Task: estimate the LDA result for monoclinic HgMg2SeSTe [Cm, no. 8] (remark: doubtful: it includes the strain energy of another functional's geometry).
Answer: formation energy from the elements -0.88 eV/atom

Q: What does r²SCAN+rVV10 give for a substitutional Fe impurity at the Cu site (FeCu) in a sheet of Cu<sub>2</sub>CrS<sub>4</sub> (1 in 8) (remark: doubtful)?
A: The IP is 5.60 eV.

Task: estimate the r²SCAN result for the (100) surface of CsTlCu2Cl4 [I222] (11.1 Å film).
Answer: IP 5.31 eV

Q: What does HSE06 give for a Co<sub>2</sub>ZnAl<sub>3</sub>(110) slab [P4/mmm] (4.0 Å film)?
A: The largest single-site spin moment (m<sub>max</sub>) is 1.616 Bohr magnetons.

Task: estimate the WC result for a substitutional Ge impurity at the Ga site (GeGa) in TiPt<sub>2</sub>Ga [Pmmn] (1 in 8).
Answer: density of states within about 0.4 eV of the Fermi energy 0.571 states/eV per atom

Q: What does r²SCAN+SOC give for neutral antisite P on the Nb sublattice (PNb) in ZrNb<sub>2</sub>P [Cmcm] (24-atom cell)?
A: The density of states within about 0.4 eV of the Fermi energy is 0.466 states/eV per atom.

Task: estimate the optB88-vdW result for a substitutional Ni impurity at the vanadium site (Ni<sub>V</sub>) (site 1 of 3) in V<sub>5</sub>S<sub>8</sub> [C2/m] (1 in 10).
Answer: density of states within about 0.4 eV of the Fermi energy 0.716 states/eV per atom, spin polarization around the Fermi energy 13.45 %, net magnetic moment of the simulation cell (spin only) 4.706 Bohr magnetons and largest single-site spin moment (m<sub>max</sub>) 1.403 Bohr magnetons

Task: estimate the MS-B86bl result for a neutral Ga-on-Se antisite (next to 2 Ga and 2 In) in In3Ga3Se8 [R-3m] (28-atom cell, from the pure elements) (remark: doubtful: it includes the strain energy of another functional's geometry).
Answer: energy of formation 0.95 eV